Computed values

| formula | symmetry | theory | f → unoccupied band transition energy within Hubbard-I [eV] |
|---|---|---|---|
| DyMg₄O(BO₃)₃ | Cm | PBEsol | 5.6 |
| CaEuN₂ | C2/m | PBEsol | 6.4 |
| EuLu₂O₄ | Pnma | PBEsol | 1.9 |
| Eu₃InO | Pm3̄m | PBEsol | 0.7 |